Calculated properties

Calculations on an ordered monolayer of the sulfonic acid C18H38O3S (R-SO3H → RSO3* + H*, R = octadecyl, H* on a surface anion) on bare hexagonal La2O3(0001) (2.99 molecules per nm², 2 per cell) with BEEF-vdW on rev-vdW-DF2 geometries (remark: not checked against measurements; includes a rearrangement of the surface) yield a per-molecule reaction energy ΔEr (from the uncoated surface and gaseous reactant, ΔEr < 0 favorable) of -3.42 eV.

Calculations on an ordered monolayer of the phosphonic acid C8H19O3P (R-PO(OH)2 → RPO3H* + ½ H2, R = octyl) on bare WC(0001), ending in W (grafting density 4.55 molecules/nm², 1 per simulation cell) with r2SCAN+rVV10 on rev-vdW-DF2 geometries (remark: not checked against measurements) yield a per-molecule reaction energy ΔEr (from the uncoated surface and gaseous reactant, ΔEr < 0 favorable) of -3.60 eV and a surface work function prior to functionalisation of 5.15 eV.

Calculations on an ordered monolayer of the phosphonic acid C18H39O3P (R-PO(OH)2 → RPO3* + H2, R = octadecyl) on pristine Al(111) (grafting density 4.15 molecules/nm², 2 per simulation cell) with BEEF-vdW on rev-vdW-DF2 geometries (remark: not checked against measurements; a thicker slab binds a little more weakly) yield a per-molecule reaction energy ΔEr (from the uncoated surface and gaseous reactant, ΔEr < 0 favorable) of -4.19 eV.

Calculations on an ordered monolayer of the amine C18H39N (R-NH2 → RNH2*, R = octadecyl) on pristine Ag(111) (grafting density 4.63 molecules/nm², 1 per simulation cell) with rev-vdW-DF2 (remark: not checked against measurements) yield a per-molecule reaction energy ΔEr (from the uncoated surface and gaseous reactant, ΔEr < 0 favorable) of -1.88 eV, a monolayer formation energy per unit area from the uncoated surface and the gas (negative if favourable) of -8.7 eV/nm² and a surface work function prior to functionalisation of 4.77 eV.

Calculations on an ordered monolayer of the thiol C7H8S (R-SH → RS* + H*, R = benzyl, H* on a surface anion) on clean rutile TiO2(110) (grafting density 5.23 molecules/nm², 2 per simulation cell) with BEEF-vdW on rev-vdW-DF2 geometries (remark: not checked against measurements; sensitive to the slab's thickness; not every molecule is bonded to the surface; protons moved, so the layer isn't quite the equation's product) yield a per-molecule reaction energy ΔEr (from the uncoated surface and gaseous reactant, ΔEr < 0 favorable) of -0.50 eV.

Calculations on an ordered monolayer of the carboxylic acid C9H18O2 (R-COOH → RCOO* + H*, R = octyl, H* on a surface anion) on bare rutile SnO2(110) (2.33 molecules per nm², 1 per cell) with r2SCAN+rVV10 on rev-vdW-DF2 geometries (remark: not checked against measurements; sensitive to the slab's thickness) yield a per-molecule reaction energy ΔEr (from the uncoated surface and gaseous reactant, ΔEr < 0 favorable) of -3.44 eV.

With BEEF-vdW on rev-vdW-DF2 geometries, we obtain for an ordered monolayer of the amine C6H7N (R-NH2 → RNH2*, R = phenyl) on bare (1-102) surface of α-Al2O3 (grafting density 2.74 molecules/nm², 2 per simulation cell) (remark: not checked against measurements) a per-molecule reaction energy ΔEr (from the uncoated surface and gaseous reactant, ΔEr < 0 favorable) of -1.51 eV.

With BEEF-vdW on rev-vdW-DF2 geometries, we obtain for an ordered monolayer of the amine C4H11N (R-NH2 → RNH2*, R = butyl) on pristine Ir(111) (grafting density 3.93 molecules/nm², 1 per simulation cell) (remark: not checked against measurements; a thicker slab probably binds a little more strongly) a per-molecule reaction energy ΔEr (from the uncoated surface and gaseous reactant, ΔEr < 0 favorable) of -0.90 eV.

With rev-vdW-DF2, we obtain for an ordered monolayer of the alcohol C12H26O (R-OH → RO* + H*, R = dodecyl, H* on a surface anion) on bare w-ZnO(10-10) (grafting density 2.98 molecules/nm², 1 per simulation cell) (remark: not checked against measurements) a per-molecule reaction energy ΔEr (from the uncoated surface and gaseous reactant, ΔEr < 0 favorable) of -2.29 eV and a monolayer formation energy per unit area from the uncoated surface and the gas (negative if favourable) of -6.8 eV/nm².

Calculations on an ordered monolayer of the carboxylic acid C7HF5O2 (R-COOH → RCOO* + ½ H2, R = pentafluorophenyl) on pristine Rh(111) (grafting density 4.02 molecules/nm², 2 per simulation cell) with r2SCAN+rVV10 on rev-vdW-DF2 geometries (remark: not checked against measurements) yield a per-molecule reaction energy ΔEr (from the uncoated surface and gaseous reactant, ΔEr < 0 favorable) of -1.70 eV and a surface work function prior to functionalisation of 5.25 eV.

Calculations on an ordered monolayer of the phosphonic acid C8H19O3P (R-PO(OH)2 → RPO3H* + ½ H2, R = octyl) on clean θ-TaN(0001) slab terminated in Ta (grafting density 3.36 molecules/nm², 1 per simulation cell) with r2SCAN+rVV10 on rev-vdW-DF2 geometries (remark: not checked against measurements; the uncoated surface has a lower, rebuilt form; a packing that reacted further is lower, so the layer may not last) yield a per-molecule reaction energy ΔEr (from the uncoated surface and gaseous reactant, ΔEr < 0 favorable) of -3.64 eV.

With optB88-vdW on rev-vdW-DF2 geometries, we obtain for an ordered monolayer of the aminosilane C8H21NSi (O-H* + R-SiMe2(NMe2) → O-SiMe2R* + HNMe2, R = butyl) on Si(111), with one OH on each top Si atom (grafting density 3.13 molecules/nm², 2 per simulation cell) (remark: not checked against measurements) a per-molecule reaction energy ΔEr (from the uncoated surface and gaseous reactant, ΔEr < 0 favorable) of -0.92 eV.

With r2SCAN+rVV10 on rev-vdW-DF2 geometries, we obtain for an ordered monolayer of the amine C6H7N (R-NH2 → RNH2*, R = phenyl) on bare tetragonal SrTiO3(001), SrO-ended (grafting density 4.95 molecules/nm², 3 per simulation cell) (remark: not checked against measurements; protons moved, so the layer isn't quite the equation's product) a per-molecule reaction energy ΔEr (from the uncoated surface and gaseous reactant, ΔEr < 0 favorable) of -1.12 eV.

Calculations on an ordered monolayer of the amine C18H39N (R-NH2 → RNH2*, R = octadecyl) on pristine Ni(111) (grafting density 5.5 molecules/nm², 2 per simulation cell) with BEEF-vdW on rev-vdW-DF2 geometries (remark: not checked against measurements) yield a per-molecule reaction energy ΔEr (from the uncoated surface and gaseous reactant, ΔEr < 0 favorable) of -1.42 eV and a surface work function prior to functionalisation of 5.27 eV.

With r2SCAN+rVV10 on rev-vdW-DF2 geometries, we obtain for an ordered monolayer of the carboxylic acid C9H18O2 (R-COOH → RCOO* + ½ H2, R = octyl) on pristine Ti(0001) (grafting density 5.39 molecules/nm², 2 per simulation cell) (remark: not checked against measurements; r2SCAN+rVV10's magnetism here may be an artefact; a carboxylate has bent over, and binds through its carbon too; without spin, though the layer may be magnetic) a per-molecule reaction energy ΔEr (from the uncoated surface and gaseous reactant, ΔEr < 0 favorable) of -5.59 eV.

With r2SCAN+rVV10 on rev-vdW-DF2 geometries, we obtain for an ordered monolayer of the alcohol C12H26O (R-OH → RO* + H*, R = dodecyl, H* on a surface anion) on clean (110) facet of RuO2 (grafting density 2.55 molecules/nm², 1 per simulation cell) (remark: not checked against measurements; r2SCAN+rVV10's magnetism here may be an artefact; without spin, though the layer may be magnetic) a per-molecule reaction energy ΔEr (from the uncoated surface and gaseous reactant, ΔEr < 0 favorable) of -2.94 eV.

With rev-vdW-DF2, we obtain for an ordered monolayer of the alcohol C10H5F17O (R-OH → RO* + H*, R = 1H,1H,2H,2H-perfluorodecyl, H* on a surface anion) on clean (10-10) facet of AlN (grafting density 3.24 molecules/nm², 1 per simulation cell) (remark: not checked against measurements) a per-molecule reaction energy ΔEr (from the uncoated surface and gaseous reactant, ΔEr < 0 favorable) of -3.78 eV and a monolayer formation energy per unit area from the uncoated surface and the gas (negative if favourable) of -12.3 eV/nm².

Calculations on an ordered monolayer of the carboxylic acid C7H5F9O2 (R-COOH → RCOO* + ½ H2, R = 1H,1H,2H,2H-perfluorohexyl) on pristine Cu(100) (grafting density 2.63 molecules/nm², 1 per simulation cell) with BEEF-vdW on rev-vdW-DF2 geometries (remark: not checked against measurements) yield a per-molecule reaction energy ΔEr (from the uncoated surface and gaseous reactant, ΔEr < 0 favorable) of -1.04 eV and a surface work function prior to functionalisation of 4.73 eV.

Calculations on an ordered monolayer of the aminosilane C15H33NSi (O-H* + R-SiMe2(NMe2) → O-SiMe2R* + HNMe2, R = undec-10-enyl) on (0001) face of 4H-SiC fully covered with OH, one on each surface Si atom (grafting density 3.05 molecules/nm², 1 per simulation cell) with BEEF-vdW on rev-vdW-DF2 geometries (remark: not checked against measurements; on the hexagonally stacked one of this polytype's two terraces; the reference surface relaxed to a lower form) yield a per-molecule reaction energy ΔEr (from the uncoated surface and gaseous reactant, ΔEr < 0 favorable) of -0.50 eV.

Calculations on an ordered monolayer of the sulfonic acid C10H5F17O3S (R-SO3H → RSO3* + ½ H2, R = 1H,1H,2H,2H-perfluorodecyl) on bare Co(0001) (3.81 molecules per nm², 2 per cell) with optB88-vdW on rev-vdW-DF2 geometries (remark: not checked against measurements) yield a per-molecule reaction energy ΔEr (from the uncoated surface and gaseous reactant, ΔEr < 0 favorable) of -2.65 eV.

Calculations on an ordered monolayer of the thiol C10H5F17S (R-SH → RS* + ½ H2, R = 1H,1H,2H,2H-perfluorodecyl) on bare W2N(001) crystallizing in the tetragonal β-Mo2N type (grafting density 2.18 molecules/nm², 2 per simulation cell) with rev-vdW-DF2 (remark: not checked against measurements; the uncoated surface has a lower, rebuilt form) yield a per-molecule reaction energy ΔEr (from the uncoated surface and gaseous reactant, ΔEr < 0 favorable) of -2.85 eV and a monolayer formation energy per unit area from the uncoated surface and the gas (negative if favourable) of -6.2 eV/nm².

With BEEF-vdW on rev-vdW-DF2 geometries, we obtain for an ordered monolayer of the carboxylic acid C7H5F9O2 (R-COOH → RCOO* + H*, R = 1H,1H,2H,2H-perfluorohexyl, H* on a surface anion) on bare monoclinic HfO2(001) (3.79 molecules per nm², 1 per cell) (remark: not checked against measurements; the surface may rebuild to a lower form; includes a rearrangement of the surface) a per-molecule reaction energy ΔEr (from the uncoated surface and gaseous reactant, ΔEr < 0 favorable) of -2.25 eV.

With r2SCAN+rVV10 on rev-vdW-DF2 geometries, we obtain for an ordered monolayer of the carboxylic acid C9H18O2 (R-COOH → RCOO* + ½ H2, R = octyl) on pristine W(110) (grafting density 4.72 molecules/nm², 1 per simulation cell) (remark: not checked against measurements; a carboxylate has bent over, and binds through its carbon too) a per-molecule reaction energy ΔEr (from the uncoated surface and gaseous reactant, ΔEr < 0 favorable) of -2.96 eV.

With BEEF-vdW on rev-vdW-DF2 geometries, we obtain for an ordered monolayer of the aminosilane C22H49NSi (O-H* + R-SiMe2(NMe2) → O-SiMe2R* + HNMe2, R = octadecyl) on SiO2(0001) (α-quartz, 9.7 geminal SiOH/nm²) (grafting density 3.25 molecules/nm², 2 per simulation cell) (remark: not checked against measurements) a per-molecule reaction energy ΔEr (from the uncoated surface and gaseous reactant, ΔEr < 0 favorable) of -1.03 eV.